Simulation summary

Task: estimate the DFT-r2SCAN result for tetragonal Y$_4$CuGa$_3$ in P4/mmm, #123.
Answer: imaginary part of the dielectric constant due to interband transitions at 3 eV 15 and imaginary part of the dielectric constant due to interband transitions at 5 eV 6.3

Q: What does DFT-r2SCAN give for SrPd2Zn4 in P42/mnm?
A: The nearest-neighbour Pd–Zn distance is 2.59 angstrom and the nearest-neighbour Sr–Pd distance is 3.00 angstrom.